First-principles data

At the HSE12s+SOC level, LuIrAl (No. 189) (-3.6% biaxial strain in the (0001) plane, other dimensions held) shows a density of electronic states g(E) within roughly 0.2 eV on either side of the Fermi level of 0.562 states/eV per atom, a strain energy of 44.90 meV per atom and an average of the two in-plane principal stresses (tension taken as positive) of -11.61 GPa.